InSc$_4$N$_5$ in C2/m
functional: DFT-PBEsol
lattice constant a: 10.53 Å
lattice constant b: 3.192 Å
lattice constant c: 7.788 Å
density: 5.303 g/cm³
mean distance to the nearest neighbour: 2.208 Å
β of the conventional cell: 119.3 °

SnBiSbSe4, sheet
functional: PBE+D3(BJ)
remark: doubtful
electron affinity: 4.93 eV

FeCu$_2$SiTe$_4$ in Fmm2, +1.6% biaxial strain in (001), no Poisson relaxation
functional: PBE+U
largest spin moment on one atom: 3.563 μB

AlBN$_2$ in Imm2, -0.8% uniaxial strain parallel to [010]
functional: PBE+D3(BJ)
calculated smallest direct gap: 2.712 eV